Simulation summary

## surface step SiH2I2* → SiH2I* + I* on the Ni termination of δ-Ni2Si(100) (cell axes b < a < c) covered beforehand with 2.9 PF3 per nm², 1.05 nm² of surface per periodic cell
harmonic transition-state theory on r2SCAN+rVV10//rev-vdW-DF2 results
remark: the same calculation in rev-vdW-DF2 missed its lab check on clean surfaces' barriers; the layer rearranges into a higher form than its reference, and a lower one may exist; a pose with a barely broken bond is lower; an adsorbate has partly split; an adsorbed state may be short-lived; it may split as it lands
log10 of the forward rate constant in s⁻¹ (200 °C): 8.4
log10 of the forward rate constant in s⁻¹ (300 °C): 9.1
log10 of the forward rate constant in s⁻¹ (400 °C): 9.6